CrFeAs (F4̄3m, No. 216) was studied in r2SCAN meta-GGA, where its Cr–Fe nearest-neighbor distance equals 2.45 Å and its Fe–As nearest-neighbor distance equals 2.45 Å.
Ag₂AuBi (P4/mmm, No. 123) was studied in r2SCAN meta-GGA, where its distance between nearest silver atoms equals 3.05 Å and its Au–Bi nearest-neighbor distance equals 3.05 Å.
Within r2SCAN meta-GGA, YTiIr₂Ga (I4̄m2, No. 119) is found to have an Ir–Ga nearest-neighbor distance of 2.55 Å, a Ti–Ir nearest-neighbor distance of 2.55 Å and an Y–Ir nearest-neighbor distance of 3.10 Å.
Nb2CrRh9 (P4/mmm) was studied in r2SCAN meta-GGA, where its Cr–Rh nearest-neighbor distance equals 2.69 Å, its distance between nearest rhodium atoms equals 2.69 Å and its Nb–Rh nearest-neighbor distance equals 2.72 Å.
Within r²SCAN+rVV10, Sc(SH)S (Cmc2₁, No. 36) is found to have a H–S nearest-neighbor distance of 1.35 Å and a Sc–S nearest-neighbor distance of 2.54 Å.
Within r²SCAN+U, Er3Fe5O12 (Ia-3d) is found to have a Fe–O nearest-neighbor distance of 1.87 Å and an Er–O nearest-neighbor distance of 2.34 Å.
Sc2RhZn16 (R3m) was studied in r2SCAN meta-GGA, where its distance between nearest zinc atoms equals 2.49 Å, its Rh–Zn nearest-neighbor distance equals 2.60 Å, its Sc–Rh nearest-neighbor distance equals 2.86 Å and its Sc–Zn nearest-neighbor distance equals 2.99 Å.
Ba₅TeSe₄ (Immm, No. 71) was studied in r²SCAN+rVV10, where its Ba–Se nearest-neighbor distance equals 3.28 Å and its Ba–Te nearest-neighbor distance equals 3.35 Å.
Within r²SCAN+rVV10, poitevinite (CuSO₄·H₂O) is found to have a H–O nearest-neighbor distance of 0.98 Å, a S–O nearest-neighbor distance of 1.46 Å and a Cu–O nearest-neighbor distance of 1.94 Å.
Within r2SCAN meta-GGA, Sr2Am(PO4)2 (R-3m) is found to have a P–O nearest-neighbor distance of 1.53 Å, a Sr–O nearest-neighbor distance of 2.46 Å and an Am–O nearest-neighbor distance of 2.61 Å.
Within r²SCAN+U, Mg30NbVO32 (P4/mmm) is found to have a Mg–O nearest-neighbor distance of 2.01 Å, a V–O nearest-neighbor distance of 2.14 Å and a Nb–O nearest-neighbor distance of 2.22 Å.
K₃Sc₂InTe₆ (C2/m, No. 12) was studied in r²SCAN+rVV10, where its Sc–Te nearest-neighbor distance equals 2.96 Å, its In–Te nearest-neighbor distance equals 2.99 Å and its K–Te nearest-neighbor distance equals 3.45 Å.
Within r2SCAN meta-GGA, IrTeCl₂ (C2/m, No. 12) is found to have an Ir–Cl nearest-neighbor distance of 2.36 Å and an Ir–Te nearest-neighbor distance of 2.59 Å.
Within r2SCAN meta-GGA, Ti4HgCdN2 (P-6m2) is found to have a Ti–N nearest-neighbor distance of 2.08 Å, a Ti–Hg nearest-neighbor distance of 2.95 Å and a Ti–Cd nearest-neighbor distance of 3.01 Å.
CaRh₂GeSi (P4/nmm, No. 129) was studied in r2SCAN meta-GGA, where its Rh–Si nearest-neighbor distance equals 2.36 Å, its Rh–Ge nearest-neighbor distance equals 2.49 Å and its Ca–Rh nearest-neighbor distance equals 3.16 Å.
Cs₃Pb₂Br₇ (I4/mmm, No. 139) was studied in r²SCAN+rVV10, where its Pb–Br nearest-neighbor distance equals 2.94 Å and its Cs–Br nearest-neighbor distance equals 3.52 Å.
Within r2SCAN meta-GGA, LaNi₃In₂ (P6̄2m, No. 189) is found to have a Ni–In nearest-neighbor distance of 2.54 Å, a distance between nearest nickel atoms of 2.55 Å and a La–Ni nearest-neighbor distance of 2.87 Å.
Within r2SCAN meta-GGA, La2Pt4Ga3Bi (P-4m2) is found to have a Pt–Ga nearest-neighbor distance of 2.46 Å, a Pt–Bi nearest-neighbor distance of 2.73 Å and a La–Pt nearest-neighbor distance of 3.35 Å.
Within r²SCAN+U, Rb₂ScV₃F₁₂ (R3̄m, No. 166) is found to have a V–F nearest-neighbor distance of 2.00 Å, a Sc–F nearest-neighbor distance of 2.01 Å and a Rb–F nearest-neighbor distance of 3.08 Å.
Rb₂NaFeO₄ (C2, No. 5) was studied in r²SCAN+U, where its Fe–O nearest-neighbor distance equals 1.70 Å, its Na–O nearest-neighbor distance equals 2.25 Å and its Rb–O nearest-neighbor distance equals 2.78 Å.
LaCeH₂I₄ (P6̄m2, No. 187) was studied in r²SCAN+rVV10, where its Ce–H nearest-neighbor distance equals 2.42 Å, its La–H nearest-neighbor distance equals 2.42 Å, its Ce–I nearest-neighbor distance equals 3.24 Å and its La–I nearest-neighbor distance equals 3.26 Å.
Within r2SCAN meta-GGA, SrCa₂(TeO₃)₃ (P2₁, No. 4) is found to have a Te–O nearest-neighbor distance of 1.85 Å, a Ca–O nearest-neighbor distance of 2.24 Å and a Sr–O nearest-neighbor distance of 2.52 Å.
AgBi₃O₆ (Cmc2₁, No. 36) was studied in r2SCAN meta-GGA, where its Ag–O nearest-neighbor distance equals 2.11 Å and its Bi–O nearest-neighbor distance equals 2.21 Å.
NbCoRh2 (P4/mmm) was studied in r2SCAN meta-GGA, where its Co–Rh nearest-neighbor distance equals 2.68 Å and its Nb–Rh nearest-neighbor distance equals 2.68 Å.
BiNbSe₂ (R3̄m, No. 166) was studied in r2SCAN meta-GGA, where its Nb–Se nearest-neighbor distance equals 2.61 Å and its Bi–Se nearest-neighbor distance equals 3.00 Å.
Ca₆GaSi₂ (Immm, No. 71) was studied in r2SCAN meta-GGA, where its distance between nearest silicon atoms equals 2.41 Å, its Ca–Si nearest-neighbor distance equals 3.01 Å and its Ca–Ga nearest-neighbor distance equals 3.23 Å.
Within r2SCAN meta-GGA, Li₄SBr₂ (P4₁22, No. 91) is found to have a Li–S nearest-neighbor distance of 2.33 Å and a Li–Br nearest-neighbor distance of 2.60 Å.
Within r2SCAN meta-GGA, NiPt5As (P4/mmm) is found to have a Pt–As nearest-neighbor distance of 2.54 Å and a Ni–Pt nearest-neighbor distance of 2.74 Å.
Within r²SCAN+rVV10, Gd₄CoAt₅ (P1̄, No. 2) is found to have a Gd–Co nearest-neighbor distance of 2.54 Å and a Gd–At nearest-neighbor distance of 3.23 Å.
Sr2ZnTaO6 (C2/m) was studied in r2SCAN meta-GGA, where its Ta–O nearest-neighbor distance equals 1.97 Å, its Zn–O nearest-neighbor distance equals 2.03 Å and its Sr–O nearest-neighbor distance equals 2.54 Å.
Within r2SCAN meta-GGA, Ti₆N (P3̄1m, No. 162) is found to have a Ti–N nearest-neighbor distance of 2.08 Å.
Lu₂TiO₅ (C2/c, No. 15) was studied in r2SCAN meta-GGA, where its Ti–O nearest-neighbor distance equals 1.94 Å and its Lu–O nearest-neighbor distance equals 2.12 Å.